Simulation summary

When a Si₂Ge≡Ge• centre near the SiO2/relaxed Si0.75Ge0.25(001) interface (0.9 Å into the Si0.75Ge0.25 from interface 1, total charge 0, reaction: Ge• + HF → Ge-F + H) is calculated with r²SCAN (remark: one path at one site in one model; the released atom ends up bonded, not free; not checked against measurements), the initial-state energy on the reaction path, measured from the bare neutral dangling bond and isolated HF is -0.21 eV and the apparent reaction barrier measured from the isolated neutral dangling bond and gaseous HF is 1.04 eV.